{"formula": "BaUO4", "sg": "Pbcm", "xc": "DFT-r2SCAN", "B/G ratio": 2.44, "compressional wave velocity [km s⁻¹]": 4.54, "transverse elastic wave velocity vt [km s⁻¹]": 2.34, "Debye sound velocity vD [km s⁻¹]": 2.62, "Debye temperature θD [K]": 308, "lower limit of lattice thermal conductivity [W/(m K)]": 0.80}
{"formula": "Ba7At2Cl12", "sg": "P-6", "xc": "r²SCAN+rVV10", "mean net atomic charge of Ba from Bader analysis [e]": 1.60, "mean net atomic charge of At from Bader analysis [e]": -0.72, "mean net atomic charge of Cl from Bader analysis [e]": -0.81}
{"formula": "Sr8Ga2O", "sg": "C2/m", "xc": "r²SCAN+rVV10", "number of electrons in occupied 4s states per Ga atom": 1.4, "Ga 4s-band center vs. EF (occupied states) [eV]": -5.90, "number of electrons in occupied 4p states per Ga atom": 3.0, "Ga 4p-band center vs. EF (occupied states) [eV]": -1.53, "number of electrons in occupied 2p states per O atom": 5.4, "O 2p-band center vs. EF (occupied states) [eV]": -4.15}
{"formula": "Au4Sn2BiSb", "sg": "I4/mmm", "xc": "DFT-r2SCAN", "interband ε2 at 0.5 eV": 64, "interband ε2 at 0.75 eV": 43, "interband ε2 at 1 eV": 33, "interband ε2 at 1.25 eV": 28, "interband ε2 at 1.5 eV": 25, "interband ε2 at 2 eV": 24}
{"formula": "Cr2MnRu", "sg": "Pmmm", "xc": "DFT-r2SCAN", "Cr–Cr nearest-neighbor distance [Å]": 2.59, "NN Mn–Ru separation [Å]": 2.59}
{"formula": "Mg4Rh7P6", "sg": "Im-3m", "xc": "DFT-r2SCAN", "B0 [GPa]": 167}
{"formula": "MoPt2Zn", "sg": "P4/mmm", "xc": "DFT-r2SCAN", "spectral width of the hyperbolic regime [eV]": 0.00, "mean imaginary part of the interband dielectric function from 800 to 2500 nm": 58}
{"formula": "VCrRuAl", "sg": "F-43m", "xc": "DFT-r2SCAN", "ΔEf [eV per atom]": -0.44}
{"formula": "Rh3PdGe4", "sg": "Pm", "xc": "DFT-r2SCAN", "ΔEf [eV per atom]": -0.55}
{"formula": "SrCeAsP", "sg": "R3m", "xc": "r²SCAN+rVV10", "convex hull distance ΔE_hull [meV atom⁻¹]": 7, "cohesion energy [eV per atom]": 4.73, "volumetric mass density [g/cm3]": 5.06}
{"formula": "C6H4Cl2N2O2", "sg": "P21/c", "xc": "DFT-r2SCAN", "non-SOC r2SCAN band gap [eV]": 1.81}
{"formula": "K2NbBr6", "sg": "P21/c", "xc": "r²SCAN+rVV10", "effective mass of electrons [mₑ]": 3.90}
{"formula": "Na3Ga(HPO4)(PO4)(OH)", "sg": "C2/m", "xc": "DFT-r2SCAN", "elastic constant C44 [GPa]": 31.7, "elastic constant C55 [GPa]": 39.8, "elastic constant C66 [GPa]": 28.9, "elastic constant C15 [GPa]": 8.2, "elastic constant C25 [GPa]": 3.7, "elastic constant C35 [GPa]": 2.7}
{"formula": "BaPd4Ga4", "sg": "I4/m", "xc": "DFT-r2SCAN", "Ba 5d PDOS at EF (states/eV/Ba atom)": 0.38, "Pd 4d PDOS at EF (states/eV/Pd atom)": 0.18, "Ga 4s PDOS at EF (states/eV/Ga atom)": 0.056, "Ga 4p PDOS at EF (states/eV/Ga atom)": 0.29}
{"formula": "GaAlO3", "sg": "Pna21", "xc": "r²SCAN shifted to the HSE06 gap", "RI at 589 nm (along a)": 1.82, "refractive index along the b axis at 589 nm": 1.82, "index of refraction along c at a wavelength of 589 nm": 1.80}
{"formula": "Ag5GaTe6", "sg": "C2/m", "xc": "r²SCAN+rVV10", "volume per atom [Å³/atom]": 24.5}
{"formula": "C12H22Cl2CoN2O12", "sg": "P-1", "xc": "r²SCAN+U+rVV10", "number of electrons in occupied 2p states per N atom": 3.6, "occupied N 2p band center relative to the valence band maximum [eV]": -4.64, "number of electrons in occupied 1s states per H atom": 0.5, "occupied H 1s band center relative to the valence band maximum [eV]": -6.97, "number of electrons in occupied 3d states per Co atom": 7.2, "occupied Co 3d band center relative to the valence band maximum [eV]": -1.98}
{"formula": "BaCu4Al8", "sg": "I4/mmm", "xc": "DFT-r2SCAN", "reflectivity for light of wavelength 450 nm [%]": 71, "reflectivity for light of wavelength 550 nm [%]": 66, "reflectivity for light of wavelength 633 nm [%]": 65, "reflectivity for light of wavelength 650 nm [%]": 65}
{"formula": "MnPt3Al2", "sg": "Imma", "xc": "DFT-r2SCAN", "DOS at the Fermi level (SOC included) [per eV per atom]": 0.30, "SOC-corrected cohesive energy [eV per atom]": 5.24}
{"formula": "Y4GeAs2", "sg": "I-42d", "xc": "DFT-r2SCAN", "mean net atomic charge of Y from Bader analysis [e]": 1.57, "mean net atomic charge of Ge from Bader analysis [e]": -2.23, "mean net atomic charge of As from Bader analysis [e]": -2.02}
{"formula": "RbCeMnTe3", "sg": "Cmcm", "xc": "r²SCAN+rVV10 shifted to the HSE06 gap", "refractive index n (λ → ∞)": 2.32, "optical dielectric constant": 5.37, "optical constant n at 589 nm": 2.46, "zero-frequency electronic birefringence Δn(0)": 0.156, "birefringence at 589 nm": 0.212, "optical absorption edge at 1 μm⁻¹ (direct transitions only) [eV]": 2.48}
{"formula": "CaMg2Zn", "sg": "P4/nmm", "xc": "DFT-r2SCAN", "interband ε2 at 0.5 eV": 38, "interband ε2 at 0.75 eV": 57, "interband ε2 at 1 eV": 52, "interband ε2 at 1.25 eV": 40, "interband ε2 at 1.5 eV": 25, "interband ε2 at 2 eV": 12}
{"formula": "K2CuAuBr6", "sg": "I4/mmm", "xc": "r²SCAN+rVV10", "ΔEf [eV per atom]": -0.97}
{"formula": "W2NCl8", "sg": "P-1", "xc": "r²SCAN+U+rVV10 shifted to the HSE06 gap", "RI at 589 nm (vibration direction 27° from b)": 2.41, "n(589 nm) at 33° from the a axis": 2.78, "refractive index at 589 nm at 18° to the c axis": 3.46}
{"formula": "C6H11NO2", "sg": "P21/c", "xc": "r²SCAN+rVV10", "number of electrons in occupied 2p states per N atom": 3.7, "occupied N 2p band center relative to the valence band maximum [eV]": -4.88}
{"formula": "SrZrTiIr2", "sg": "I-4m2", "xc": "DFT-r2SCAN", "elastic constant C11 [GPa]": 146, "elastic constant C12 [GPa]": 124, "elastic constant C13 [GPa]": 94.2, "elastic constant C33 [GPa]": 172, "elastic constant C44 [GPa]": 31.1, "elastic constant C66 [GPa]": 46.1}
{"formula": "BaSr2In2As4", "sg": "C2/m", "xc": "r²SCAN+rVV10", "E(VB) − E(VB−1) [eV]": 0.81}
{"formula": "Sr2Mg3Zn6", "sg": "Cmmm", "xc": "DFT-r2SCAN", "average volume of strontium atoms by Bader partitioning [Å3]": 22.0, "average volume of magnesium atoms by Bader partitioning [Å3]": 10.8, "average volume of zinc atoms by Bader partitioning [Å3]": 30.5}
{"formula": "KBiCuCl6", "sg": "C2", "xc": "r²SCAN+U+rVV10", "Vzz at the K nucleus [×10²¹ V/m²]": -0.42, "asymmetry parameter of the electric field gradient at K": 0.61, "K quadrupolar coupling constant CQ (absolute value) [MHz]": 0.615, "max. NQR freq. (K) [MHz]": 0.326, "Vzz at the Bi nucleus [×10²¹ V/m²]": 16.5, "asymmetry parameter of the electric field gradient at Bi": 0.38}
{"formula": "ScHf2Al3", "sg": "Imma", "xc": "DFT-r2SCAN", "mean net atomic charge of Sc from Bader analysis [e]": 1.25, "mean net atomic charge of Hf from Bader analysis [e]": 0.60, "mean net atomic charge of Al from Bader analysis [e]": -0.82}
{"formula": "ScRhPtAu", "sg": "Pmmm", "xc": "DFT-r2SCAN", "DOS at the Fermi level (SOC included) [per eV per atom]": 0.77}
{"formula": "Rb2Np(PO4)2", "sg": "P-3", "xc": "DFT-r2SCAN", "total magnetic moment per atom [μB/atom]": 0.00}